First-principles data

Within PW91, Ta2Cu (P4/mmm) is found to have a bulk modulus of 175 GPa. Within DFT (PBEsol), tetragonal ordered In0.5Ga0.5Bi (P-4m2) is found to have a density of 7.181 g/cm³, a mean distance to the nearest neighbour of 2.798 Å, a lattice constant a of 4.614 Å, a lattice constant c of 6.544 Å and a mean distance from the Bi site to its 4 nearest neighbours of 2.830 Å. Within revPBE+U, tetragonal Ti4LaSr2NaO12 (P-42m) (-1.6% (001) biaxial strain) is found to have an energy relative to the unstrained cell of 5.515 meV/atom and a mean in-plane stress, positive in tension of -4.603 GPa. Within WC, ScNbO4 (P-4m2) (remark: doubtful: it includes the strain energy of another functional's geometry) is found to have an energy of formation of -3.15 eV/atom. Within GFN1-xTB (tight binding), trigonal PtWSe4 (P3m1) is found to have a volume of 18.1 Å³/atom. Within PET-MAD-S 1.6 (machine-learned potential), trigonal MoNb5C3N3 (P3m1) is found to have an energy of formation of -0.82 eV/atom. orthorhombic RuMnLiO4 (Imma) was studied in r2SCAN meta-GGA, where its largest spin moment on one atom equals 3.860 μB. As measured, NiAl3 (Pnma) has a density of 4 g/cm³. NiAl3 (R-3m) was studied in DFT (PBE), where its lattice constant a equals 2.863 Å, its lattice constant c equals 24.64 Å, its density equals 3.978 g/cm³, its mean distance to the nearest neighbour equals 2.553 Å, its shortest distance from Al to its first shell of neighbours equals 2.467 Å and its longest distance from Al to its first shell of neighbours equals 2.863 Å. hexagonal Ta3Al3N8 (P-6) (at 5 gigapascals) was studied in DFT-LDA, where its lattice constant a equals 8.148 Å, its lattice constant c equals 3.232 Å, its density equals 6.577 g/cm³, its mean distance to the nearest neighbour equals 1.851 Å, its shortest distance from Ta to its first shell of neighbours equals 1.868 Å and its longest distance from Ta to its first shell of neighbours equals 1.966 Å. orthorhombic Ga4NPAs2 (Amm2) (ordered Imm2 structure with 50% unlike-atom pairs) was studied in DFT (PBEsol), where its energy of formation equals -0.20 eV/atom. monoclinic Sn2Ge2SeTe3 (Cm) (+0.8% strain applied along the [001] axis) was studied in HSE06@PBE, where its computed smallest direct gap equals 0.687 eV. Within MACE-MPA-0 (machine-learned potential), orthorhombic Sn8AuPd (C222) (+3% strain applied along the [010] axis) is found to have an energy relative to the unstrained cell of 2.897 meV/atom and a uniaxial stress, positive in tension of 1.224 GPa. Within r2SCAN meta-GGA, 2H-SiC (P63mc) (starting from the wurtzite structure) (remark: doubtful: it includes the strain energy of another functional's geometry) is found to have an energy relative to the P63mc structure of 3.95 meV/atom. Within DFT (PBE), monoclinic Al8GaInP10 (Cm) (in the unit cell of InGaAl8As10) is found to have a mean electron mass of 0.14 m_e. Within PET-OMat-S+D3(BJ) (machine-learned potential), Sb2SeTe2 (C2/m) is found to have an energy of formation of -0.12 eV/atom. Within DFT (PBE), LiPbTiH6 (F-43m) (+2% biaxial strain in the (001) plane) is found to have a volume of 11.9 Å³/atom.